First-principles data

Within r²SCAN+rVV10, cubic GaSb(110) on top of cubic FeSi(110), coincidence cell 3 is found to have an interfacial work of separation of 1.80 J/m2, a minimum interfacial distance of 2.37 Å and an interfacial dipole shift of -1.01 eV.